| formula | space group | case | theory | remark | ¹⁷⁷Hf isotropic hyperfine parameter a_iso [MHz] | dipolar ¹⁷⁷Hf hyperfine coupling constant T (A∥ = a_iso + 2T) [MHz] |
|---|---|---|---|---|---|---|
| monoclinic HfO2 | P21/c | pair made of substitutional niobium on the hafnium site and the oxygen vacancy, charge -3, spin 1, on the O site with 3 Hf at a mean 2.08 Å, about C1 symmetry, nucleus: Hf with 7 O at 2.04 to 2.26 Å, 3.85 Å from the atom with the most spin | PBEsol on HSE06 geometries | hardly checked against measurements for such a metal; the ground state is unsure; the isotropic part lacks core polarization | 6.34 | 0.24 |